First-principles data

compound, system, method, remark, isotropic hyperfine parameter a for In-115 [MHz], ¹¹⁵In hyperfine coupling tensor principal component (smallest in magnitude) [MHz], principal value of A(¹¹⁵In) with the second-largest magnitude [MHz], ¹¹⁵In hyperfine coupling tensor principal component (largest in magnitude) [MHz]
amorphous form of InGaZnO4, "In atom (neighbours O at 2.09, 2.10, 2.11, 2.18 and 2.30 Å; nearest metal Ga at 2.99 Å; 5.13 Å from the defect) at an O vacancy (charge +1; the missing O was bonded to 1 In, 2 Ga and 1 Zn; nearest metals Ga at 2.0 Å, In at 2.4 Å, Ga at 2.5 Å, Ga at 2.8 Å and Zn at 2.9 Å)", LAK on r2SCAN geometries, not checked against measurements; a learned potential made the glass; it may ionize in a larger cell; the isotropic part lacks core polarization; this form is never the stable one in HSE06, 156, 150, 151, 166